Simulation summary

formula & space group & case & method & remark & result \\
\hline
CuAlCl4 & I-4 & - & r²SCAN & - & lowest optical phonon at the zone centre (negative if imaginary) 59.39 cm⁻¹ \\
TiAg3 & P63/mmc & +2% biaxial strain in the (0001) plane & EAM (force field) & without LO-TO splitting & highest zone-center phonon 214 cm-1 \\